r2SCAN meta-GGA run on Pd2Co3Pt2Ni (I-4m2), +1.5% biaxial strain in the (100) plane finished: calculated energy band gap = 0.00 eV